Compound & Space group & Theory & Bulk modulus [GPa] \\
\hline
KBaSb & F-43m & PET-MAD-S 1.6 (machine-learned potential) & 20 \\
La-Zn-Cd compound La$_{2}$ZnCd$_{3}$ & P$\bar{6}$m2 & HSE & 46 \\
KRbAgRhF$_{6}$ & F$\bar{4}$3m & PET-MAD-S 1.6 (machine-learned potential) & 56 \\
Hf-Mo-Co compound HfMoCo$_{4}$ & F$\bar{4}$3m & GGA-PBEsol & 253 \\